Calculated properties

| formula | symmetry | system | functional | result |
|---|---|---|---|---|
| As3 P1 S2 Sc6 | P-1 | N replacing S (NS), substituted fraction x = 1/6 | mBEEF | DOS within ~0.4 eV of E<sub>F</sub> 0.272 states/eV per atom |
| Ba1 K1 Sb1 | F-43m | - | PET-MAD-S 1.6 (machine-learned potential) | G<sub>H</sub> 11.12 GPa; E<sub>VRH</sub> 28.11 GPa; elastic constant C<sub>11</sub> 38.87 GPa; elastic constant C<sub>12</sub> 10.37 GPa; elastic constant C<sub>44</sub> 9.41 GPa; VRH Poisson's ratio 0.264 |